{"formula": "4H-CSi", "sg": "P6₃mc", "case": "complex of C-site P and Si-site vanadium, 4H polytype, charge +1, spin 1/2, on the quasi-cubic site of C and the quasi-cubic site of Si, about Cs symmetry", "xc": "DD-PBE0 on HSE06 geometries", "total spin population on the C atoms [electrons]": 0.01, "total spin population on the P atoms [electrons]": 0.00, "total spin population on the Si atoms [electrons]": 0.06, "total spin population on the V atoms [electrons]": 0.93}
{"formula": "β-Ga₂O₃", "case": "complex of O-site C and Ga-site Fe, charge +1, spin 2, on the Ga site with 6 O at a mean 2.00 Å and the O site with 3 Ga at a mean 1.87 Å, about Cs symmetry", "xc": "r²SCAN on HSE06 geometries", "remark": "may be spin-contaminated", "total spin population on the C atoms [electrons]": -0.32, "total spin population on the Fe atoms [electrons]": 3.81, "total spin population on the Ga atoms [electrons]": 0.03, "total spin population on the O atoms [electrons]": 0.47}